OH-terminated amorphous SiO2 (4.1 OH nm⁻²), reaction O-H* + WCl5 → O-WCl4* + HCl at a full inhibitor layer of acetic acid (bound by AcOH + OH* → C2H3O2* + H2O; 3.4 per nm²), less one molecule per cell,, 1.45 nm² supercell, gas pressure 10 Pa | transition-state theory on optB88-vdW//r2SCAN+rVV10 (remark: not checked against measurements; an unconfirmed saddle; one patch of a glass that a learned potential made; the slab has a lower form; with estimated vibrations) | log10 of the net rate per site in s⁻¹ at 250 °C, ignoring competing reactions -0.1 | log10 of the net rate per site in s⁻¹ at 400 °C, ignoring competing reactions -0.2 | log10 of the net rate per site in s⁻¹ at 550 °C, ignoring competing reactions -0.3
amorphous Al2O3 with 7.2 OH sites per square nanometer on which Ru(PhEt)(Et-chd) has chemisorbed by Ru-O bond formation and H transfer from surface O-H to the Et-chd ligand, reaction Ru(PhEt)(Et-chd·H)* + H2 → RuH(PhEt)(Et-chd·H)* + H* (with that H on an atom that held the fragment), 1.11 nm² supercell, gas pressure 10 Pa | transition-state theory on r2SCAN+rVV10 (remark: not checked against measurements; a by-product's leaving isn't counted; a lower path may exist; a product has no bond to the surface, and might desorb; one patch of a glass that a learned potential made; other bonds change too; the adsorbed and transition states count from slightly different forms of the surface; the product can fall back, so it assumes a further step that takes 1 s; the reference surface relaxed to a lower form; the slab has a lower form; the surface rearranged as it relaxed; with estimated vibrations) | log10 of the net rate per site in s⁻¹ at 150 °C, ignoring competing reactions -6.0 | log10 of the net rate per site in s⁻¹ at 250 °C, ignoring competing reactions -4.1 | log10 of the net rate per site in s⁻¹ at 350 °C, ignoring competing reactions -2.9 | log10 of the net rate per site in s⁻¹ at 450 °C, ignoring competing reactions -2.5
bare W(110), reaction HfCp(NMe2)3 → C11H22HfN3* + H* (by C-H scission; HfCp(NMe2)3 = (cyclopentadienyl)tris(dimethylamido)hafnium) at a full inhibitor layer of methanesulfonic acid (bound by MeSO3H → CH3SO3* + ½ H2; 6.1 per nm²), less one molecule per cell,, 1.48 nm² cell, gas at 10 Pa | transition-state theory on rev-vdW-DF2//r2SCAN+rVV10 (remark: not checked against measurements; a lower path may exist; assumes that the H is carried off; the inhibitors move aside, over an unknown barrier; with estimated vibrations) | log10 of the net rate per site in s⁻¹ at 150 °C, ignoring competing reactions -28.0 | log10 of the net rate per site in s⁻¹ at 250 °C, ignoring competing reactions -24.0 | log10 of the net rate per site in s⁻¹ at 350 °C, ignoring competing reactions -21.3
OH-terminated amorphous HfO2 (6.7 OH nm⁻²), reaction O-[C3H9Si]* + Hf(NMe2)4 → O-Hf(NMe2)3* + [C3H9Si]NMe2 (Hf(NMe2)4 = tetrakis(dimethylamido)hafnium) at a full inhibitor layer of hexamethyldisilazane (bound by SiMe3(NHSiMe3) + H* → SiC3H9* + SiC3H11N; 2.5 per nm²), 1.19 nm² supercell, gas pressure 10 Pa | transition-state theory on ωB97M-V//r2SCAN+rVV10 (remark: not checked against measurements; an unconfirmed saddle; one patch of a glass that a learned potential made; other bonds change too; with estimated vibrations) | log10 of the net rate per site in s⁻¹ at 150 °C, ignoring competing reactions -17.5 | log10 of the net rate per site in s⁻¹ at 250 °C, ignoring competing reactions -15.7 | log10 of the net rate per site in s⁻¹ at 350 °C, ignoring competing reactions -14.4
amorphous Si3N4, surface groups: 4.3 NH2/nm² + 4.3 NH/nm², reaction NH2* + Si(nBu)(OH)3 → C4H11O3Si* + NH3 (Si(nBu)(OH)3 = butyltrihydroxysilane), 1.16 nm² supercell, gas pressure 10 Pa | transition-state theory on ωB97M-V//r2SCAN+rVV10 (remark: r2SCAN+rVV10 missed its lab check on sticking probabilities; its edge-sharing tetrahedra may be unusually reactive; one patch of a glass that a learned potential made; the slab has a lower form; with estimated vibrations) | log10 of the net rate per site in s⁻¹ at 150 °C, ignoring competing reactions -1.4 | log10 of the net rate per site in s⁻¹ at 250 °C, ignoring competing reactions -1.7 | log10 of the net rate per site in s⁻¹ at 350 °C, ignoring competing reactions -2.0 | log10 of the net rate per site in s⁻¹ at 450 °C, ignoring competing reactions -2.3
pristine Ru(0001), reaction Ru(tmm)(CO)3 → Ru(tmm)(CO)2* + CO* (Ru(tmm)(CO)3 = tricarbonyl(trimethylenemethane)ruthenium) at a full inhibitor layer of 3-hexyne (bound by hexyne → C6H9* + ½ H2; 3.2 per nm²), 1.57 nm² supercell, gas pressure 10 Pa | transition-state theory on r2SCAN+rVV10 (remark: not checked against measurements; with estimated vibrations) | log10 of the net rate per site in s⁻¹ at 150 °C, ignoring competing reactions -19.5 | log10 of the net rate per site in s⁻¹ at 250 °C, ignoring competing reactions -16.0 | log10 of the net rate per site in s⁻¹ at 350 °C, ignoring competing reactions -13.6